Calculated properties

According to DFT-r2SCAN, a-Ni–Ta–P (56 at.% Ni, 28 at.% Ta and 16 at.% P) (remark: a learned potential made the glass; this method failed its lab check) has a κ_tot(300 K) of 4.29 W/(m·K), an electron thermal conductivity at room temperature of 3.75 W/(m·K) and a vibrational thermal conductivity κ_vib (300 K) of 0.54 W/(m·K).
At the DFT-r2SCAN level, non-crystalline TiHfOx (Ti:Hf = 54:46) (remark: a learned potential made the glass) shows a static dielectric constant of 24.031.